formula  symmetry  functional  remark  ΔE<sub>mix</sub> vs. P4/nmm LiLaO<sub>2</sub> and P4/nmm LiSbO<sub>2</sub> [meV per atom]
Li4La3SbO8  I4mm  SevenNet-0 (machine-learned potential)  doubtful: the cell and its end members may not have kept one structure  13.04